At the HSE06 on r2SCAN geometries level, P-doped SnO2 (P42/mnm, 6.25% of Sn sites substituted, 1.7×10²¹ cm⁻³) (periodic dopants in charge state q = 0, undoped lattice parameters from r2SCAN, w/o SOC) (remark: not checked against measurements) shows a free electrons per dopant of 1 and a calculated EC − EV of the undoped host of 2.827 eV.
According to HSE06 on r2SCAN geometries, ZnO in the P63mc structure containing 8.8×10²⁰ hafnium impurities per cubic centimeter on 2.08% of the zinc lattice positions (periodic dopants in charge state q = 0, undoped lattice parameters from r2SCAN, w/o SOC) (remark: not checked against measurements) has a free electrons per dopant of 2 and a calculated EC − EV of the undoped host of 2.513 eV.
At the HSE06 on r2SCAN geometries level, F-43m 3C-SiC with P impurities filling 3.12% of the Si sites (N_P = 1.5×10²¹ cm⁻³) (periodic dopants in charge state q = 0, undoped lattice parameters from r2SCAN, w/o SOC) (remark: not checked against measurements) shows a free electrons per dopant of 1 and a calculated EC − EV of the undoped host of 2.223 eV.
According to HSE06 on r2SCAN geometries, ZnO in the P63mc structure containing 8.8×10²⁰ silicon impurities per cubic centimeter on 2.08% of the zinc lattice positions (periodic dopants in charge state q = 0, undoped lattice parameters from r2SCAN, w/o SOC) (remark: not checked against measurements) has a free electrons per dopant of 2 and a calculated EC − EV of the undoped host of 2.513 eV.
According to TASK on r2SCAN geometries, F-43m 3C-SiC with N impurities filling 3.7% of the C sites (N_N = 1.8×10²¹ cm⁻³) (periodic dopants in charge state q = 0, undoped lattice parameters from r2SCAN, w/o SOC) (remark: not checked against measurements) has a free electrons per dopant of 1.
At the LAK on r2SCAN geometries level, F-doped SnO2 (P42/mnm, 3.12% of O sites substituted, 1.7×10²¹ cm⁻³) (periodic dopants in charge state q = 0, undoped lattice parameters from r2SCAN, w/o SOC) (remark: not checked against measurements) shows a free electrons per dopant of 1.
According to TASK on r2SCAN geometries, heavily doped SiGe (F-43m) with 1.56% substitution of Si by Sb ([Sb] = 3.7×10²⁰ cm⁻³) (periodically doped ordered alloy, neutral impurities, r2SCAN cell parameters from before doping, excluding SOC) (remark: not checked against measurements) has a free electrons per dopant of 1.
According to LAK on r2SCAN geometries, heavily doped Si (Fd-3m) with Sb substituting for 0.463% of the host atoms (2.3×10²⁰ cm⁻³) (periodic dopants in charge state q = 0, undoped lattice parameters from r2SCAN, w/o SOC) (remark: not checked against measurements) has a free electrons per dopant of 1.
At the DFT-r2SCAN level, heavily doped InP (F-43m) with 3.12% substitution of In by Si ([Si] = 6.1×10²⁰ cm⁻³) (neutral dopant repeated periodically, cell clamped at the dopant-free r2SCAN+rVV10 lattice, SO coupling ignored) (remark: not checked against measurements) shows a free electrons per dopant of 1.
At the HSE06 on r2SCAN geometries level, heavily tin-doped GaN (P63mc, 2.78% of the gallium replaced, 1.2×10²¹ dopant atoms/cm³) (periodic dopants in charge state q = 0, undoped lattice parameters from r2SCAN, w/o SOC) (remark: not checked against measurements) shows a free electrons per dopant of 1 and a calculated EC − EV of the undoped host of 3.199 eV.
At the LAK on r2SCAN geometries level, heavily doped SiGe (F-43m) with 3.7% substitution of Si by Sb ([Sb] = 8.7×10²⁰ cm⁻³) (periodically doped ordered alloy, neutral impurities, r2SCAN cell parameters from before doping, excluding SOC) (remark: not checked against measurements) shows a free electrons per dopant of 1.
According to LAK on r2SCAN geometries, heavily doped SiGe (F-43m) with 0.926% substitution of Si by Sb ([Sb] = 2.2×10²⁰ cm⁻³) (periodically doped ordered alloy, neutral impurities, r2SCAN cell parameters from before doping, excluding SOC) (remark: not checked against measurements) has a free electrons per dopant of 1.
According to DFT-r2SCAN, heavily doped Si (Fd-3m) with As substituting for 0.463% of the host atoms (2.3×10²⁰ cm⁻³) (periodic dopants in charge state q = 0, undoped lattice parameters from r2SCAN, w/o SOC) (remark: not checked against measurements) has a free electrons per dopant of 1.
According to DFT-r2SCAN, In2O3 (Ia-3) doped with titanium to 9.5×10²⁰ cm⁻³ (3.12% of the indium sites) (neutral impurity under periodic boundary conditions, site surrounded by 6 O, site-symmetry group 2, cell held at the undoped r2SCAN lattice, without spin-orbit coupling) (remark: not checked against measurements; another form is close in energy, and other methods may prefer it) has a free electrons per dopant of 1.
At the TASK on r2SCAN geometries level, H-doped β-Ga2O3 (C2/m, 1.67% of O sites substituted, 9.5×10²⁰ cm⁻³) (periodically repeated neutral dopants, site with 3 Ga neighbors (1 tetrahedrally coordinated), r2SCAN lattice constants of the pristine host, site symmetry m, no SOC) (remark: not checked against measurements; another form is close in energy, and other methods may prefer it) shows a free electrons per dopant of 1.
According to TASK on r2SCAN geometries, 1.3×10²¹ cm⁻³ N-doped SiC (polytype 4H, P63mc, C-site dopant fraction 2.78%) (r2SCAN cell dimensions of the dopant-free crystal, periodic neutral dopants, h site 4-fold coordinated by Si, local point group 3m, spin-orbit effects excluded) (remark: not checked against measurements; another form is close in energy, and other methods may prefer it) has a free electrons per dopant of 1.